According to r2SCAN+rVV10, a Si dangling bond (backed by three Si, a centre of the Pb family) near the interface of (001) silicon with a Si2N2O overlayer (0.8 Å into the Si from interface 1, total charge 0, reaction: Si• + H2 → Si-H + H) (remark: one path at one site in one model; the released atom ends up bonded, not free; an end point may not be fully relaxed; the path dips below its start; the products have a lower arrangement; the same calculation in HSE06 missed its lab check) has a reaction energy (final less initial state) of 0.26 eV.
At the DFT (r2SCAN) level, a Ge dangling bond back-bonded to three Ge atoms near the HfO2/Ge(001) interface (0.7 Å into the Ge from interface 2, the lower (001) face of Ge against HfO2, total charge +1, reaction: Ge-H + H on an anion → bare Ge + H2) (remark: one path at one site in one model; the end was held apart, and is no minimum; the H2 is bound to the site; not checked against measurements) shows a reaction energy (final less initial state) of 2.24 eV.
According to DFT (r2SCAN), regular In-O bond near the a-HfO2/a-In2O3 interface (0.5 Å into the amorphous In2O3 from interface 1, total charge 0, reaction: among the atoms of In-O + H2, a step that breaks In-O, In-O, In-O, In-O, In-O, In-O and H-H and forms In-O, In-O, In-O, In-H, In-H, In-O, In-O, In-O and O-H) (remark: one path at one site in one model; not checked against measurements) has a reaction energy (final less initial state) of -0.67 eV.
According to hybrid DFT (HSE06), a Si dangling bond back-bonded to three N atoms near the interface of Si3N4 on the polar faces of GaN (5.1 Å into the amorphous Si3N4 from interface 2, the N face, (000-1), of GaN against Si3N4, total charge 0, reaction: among the atoms of Si-H + NH3, a step that breaks Si-H, Si-H and N-H and forms Si-H, Si-H and H-N) (remark: one path at one site in one model; not checked against measurements) has a reaction energy (final less initial state) of 0.00 eV.
At the r2SCAN+rVV10 level, a Si dangling bond (backed by three Si) near the interface of Al2O3 on Si(001) (0.5 Å into the Si from interface 2, the lower (001) face of Si against Al2O3, total charge 0, reaction: Si• + HF → Si-F + H) (remark: one path at one site in one model; the released atom ends up bonded, not free; an end point may not be fully relaxed; the path dips below its end; the products have a lower arrangement; not checked against measurements) shows a reaction energy (final less initial state) of -0.18 eV.
According to hybrid DFT (HSE06), a-HfO2/a-InGaZn4O7 interface with a nearby oxygen vacancy (1.8 Å into the amorphous HfO2 from interface 2, total charge +1, reaction: H in the O vacancy → the vacancy + H on a nearby anion) (remark: one path at one site in one model; the products have a lower arrangement; not checked against measurements) has a reaction energy (final less initial state) of -0.44 eV.
According to hybrid DFT (HSE06), a trivalent silicon center bonded to one Si and two O atoms near the interface in SiO2-covered Si0.75Ge0.25(110) strained to match Si (1.4 Å into the amorphous SiO2 from interface 1, total charge 0, reaction: Si• + NH3 → Si-NH2 + H) (remark: one path at one site in one model; the released atom ends up bonded, not free; an end point may not be fully relaxed; the path dips below its end; not checked against measurements) has a reaction energy (final less initial state) of -0.47 eV.
At the RPBE level, a regular Si-O bond near the interface of SiO2 on Si(001) (0.7 Å into the amorphous SiO2 from interface 1, total charge 0, reaction: among the atoms of Si-O + H2O, a step that breaks O-H and forms Si-O and O-H) (remark: one path at one site in one model; the reactants have a lower arrangement; not checked against measurements) shows a reaction energy (final less initial state) of 0.54 eV.
According to DFT (r2SCAN), oxygen atom at a regular site near the amorphous HfO2/amorphous InGaZnO4 interface (2.0 Å into the amorphous InGaZnO4 from interface 2, total charge +1, reaction: O-H → H on another O, sought towards the channel's middle) (remark: one path at one site in one model; may include a change elsewhere in the stack; not checked against measurements) has a reaction energy (final less initial state) of -0.44 eV.
According to DFT (r2SCAN), vacant O site near the boundary between non-crystalline SiO2 and non-crystalline InGaZnO4 (model 2) (0.5 Å into the amorphous InGaZnO4 from interface 2, total charge +2, reaction: H in the O vacancy + H on a nearby anion → the vacancy + H2) (remark: one path at one site in one model; an end point may not be fully relaxed; not checked against measurements) has a reaction energy (final less initial state) of -0.13 eV.
According to HISS, an As dangling bond (backed by three Ga) near the interface of HfO2 on GaAs(110) (1.2 Å into the GaAs from interface 2, the lower (110) face of GaAs against HfO2, total charge +1, reaction: As-H + H in a bond of the channel → bare As + H2) (remark: one path at one site in one model; the bonds that change differ from those named; the end was held apart, and is no minimum; the H2 is bound to the site; the products have a lower arrangement; a lower spin state wasn't relaxed; not checked against measurements) has a reaction energy (final less initial state) of 2.26 eV.
According to RPBE, a Si dangling bond (backed by three Si, a centre of the Pb family) near the interface of HfO2/SiO2 bilayer on Si(110) (0.7 Å into the Si from interface 1, the upper (110) face of Si against SiO2, total charge 0, reaction: Si• + H2 → Si-H + H) (remark: one path at one site in one model; the end was held apart, and is no minimum; the same calculation in HSE06 missed its lab check) has a reaction energy (final less initial state) of 1.12 eV.
At the DFT (r2SCAN) level, an N vacancy near the interface of Si3N4 on the polar faces of Al0.25Ga0.75N (1.2 Å into the amorphous Si3N4 from interface 1, the metal face, (0001), of Al0.25Ga0.75N against Si3N4, total charge +2, reaction: H in the N vacancy → the vacancy + H on a nearby anion) (remark: one path at one site in one model; the products have a lower arrangement; not checked against measurements) shows a reaction energy (final less initial state) of 0.12 eV.
At the HISS level, a Ga dangling bond back-bonded to three N atoms near the interface of SiO2 on the polar faces of GaN (0.7 Å into the GaN from interface 1, the Ga face, (0001), of GaN against SiO2, total charge 0, reaction: Ga• + H2 → Ga-H + H) (remark: one path at one site in one model; the released atom ends up bonded, not free; the reactants have a lower arrangement; not checked against measurements) shows a reaction energy (final less initial state) of -0.07 eV.
According to hybrid DFT (HSE06), a Ge dangling bond (backed by two Ge and one O) near the interface of GeO2 on Ge(001) (0.9 Å into the Ge from interface 1, total charge 0, reaction: Ge-H + H2O → Ge-OH + H2) (remark: one path at one site in one model; an end point may not be fully relaxed; the path dips below its start; the products have a lower arrangement; not checked against measurements) has a reaction energy (final less initial state) of 0.41 eV.
At the r2SCAN+rVV10 level, near-interface O vacancy in Si4O5N2/Si(001) (1.9 Å into the amorphous Si4O5N2 from interface 1, total charge 0, reaction: among the atoms of Si-Si + H2O, a step that breaks Si-Si and O-H and forms Si-H and Si-H) (remark: one path at one site in one model; not checked against measurements) shows a reaction energy (final less initial state) of 0.16 eV.